A neutral vacant germanium site (VGe) in rhombohedral GeSiSn₂ (R3m) (calculated in a cell of 28 atoms) was studied in GGA-PBE, where its DOS within ~0.4 eV of E_F equals 0.279 states/eV per atom.

The (001) surface of rock-salt NaBr (Fm-3m) (12.1 Å film) was studied in PET-OMat-S (machine-learned potential), where its surface energy σ equals 0.11 J/m². In experiments on it, the surface energy is 0.178 J/m² ((001) face, extrapolated to 0 K, cleavage or contact angle).